Calculations on HfZrTiGeO8 in I-4 with PBE yield a ρ of 6.638 g/cm^3, an average distance from each atom to its closest neighbor of 1.887 Å, a cell length a of 4.953 Å, a c lattice constant of 10.57 Å, a mean nearest-neighbour (NN) distance of germanium for a coordination number of 4 of 1.802 Å and a mean nearest-neighbour (NN) distance of titanium for a coordination number of 4 of 1.866 Å. With PBEsol, we obtain for Ag4AlGa3O8 in R-3m a ρ of 7.066 g/cm^3, an average distance from each atom to its closest neighbor of 1.985 Å, a cell length a of 5.925 Å, a c lattice constant of 18.45 Å, a mean nearest-neighbour (NN) distance of gallium for a coordination number of 6 of 1.994 Å and a mean nearest-neighbour (NN) distance of aluminum for a coordination number of 6 of 1.933 Å. Calculations on WSO<sub>2</sub> in P4/mmm with r²SCAN yield a ρ of 6.039 g/cm^3, an average distance from each atom to its closest neighbor of 2.014 Å, a mean nearest-neighbour (NN) distance of oxygen for a coordination number of 2 of 1.895 Å and a mean nearest-neighbour (NN) distance of sulfur for a coordination number of 2 of 2.372 Å. Calculations on Li<sub>3</sub>Ga<sub>2</sub>AlS<sub>6</sub> in C2/m with PBEsol yield a ρ of 3.290 g/cm^3, an average distance from each atom to its closest neighbor of 2.469 Å, a cell length a of 6.066 Å, a b-axis lattice constant of 10.51 Å, a c lattice constant of 6.343 Å and an interaxial angle β in the conventional cell of 108.6 deg. Calculations on CsLiAu2S2 in C2/m with PBE yield a ρ of 5.028 g/cm^3, an average distance from each atom to its closest neighbor of 2.566 Å, a cell length a of 9.532 Å, a b-axis lattice constant of 6.601 Å, a c lattice constant of 6.307 Å and an interaxial angle β in the conventional cell of 95.61 deg. With LDA, we obtain for Al<sub>2</sub>InGaO<sub>6</sub> in R3 a ρ of 5.886 g/cm^3, an average distance from each atom to its closest neighbor of 1.894 Å, a cell length a of 4.975 Å, a c lattice constant of 13.21 Å, a mean nearest-neighbour (NN) distance of gallium for a coordination number of 6 of 1.997 Å and a mean nearest-neighbour (NN) distance of indium for a coordination number of 6 of 2.156 Å. With PBEsol, we obtain for AlV2Re in Fm-3m a ρ of 9.623 g/cm^3, an average distance from each atom to its closest neighbor of 2.604 Å, a cell length a of 6.014 Å, a mean nearest-neighbour (NN) distance of rhenium for a coordination number of 8 of 2.604 Å and a mean nearest-neighbour (NN) distance of vanadium for a coordination number of 8 of 2.604 Å. Calculations on SnPb<sub>2</sub>SiCGe<sub>3</sub> in Amm2 with r²SCAN yield a ρ of 6.648 g/cm^3, an average distance from each atom to its closest neighbor of 2.361 Å, a cell length a of 4.042 Å, a b-axis lattice constant of 8.281 Å, a c lattice constant of 11.80 Å and an average distance from Si to the nearest atom of 2.368 Å.